Computed values

ZnCd2MgTe4 (R3m, rhombohedral) was studied in SevenNet-l3i5+D3(BJ) (machine-learned potential), where its arithmetic mean of the Voigt and Reuss shear moduli equals 12.46 GPa, its VRH-averaged elastic modulus E equals 33.89 GPa, its elastic tensor component C11 equals 60.81 GPa, its elastic tensor component C12 equals 31.66 GPa, its elastic tensor component C13 equals 27.62 GPa and its elastic tensor component C33 equals 66.84 GPa. Within DFT-r2SCAN, L12 Pd3Sn (Pm-3m) is found to have an arithmetic mean of the Voigt and Reuss shear moduli of 61.69 GPa, a VRH-averaged elastic modulus E of 164.9 GPa, an elastic tensor component C11 of 230.9 GPa, an elastic tensor component C12 of 136.5 GPa, an elastic tensor component C44 of 73.79 GPa and a Hill-averaged Poisson ratio of 0.336.